{"compound": "ordered Ge0.5Si0.5O2", "space_group": "Cmmm", "method": "PBE0@PBE", "theoretical bandgap energy [eV]": 5.80}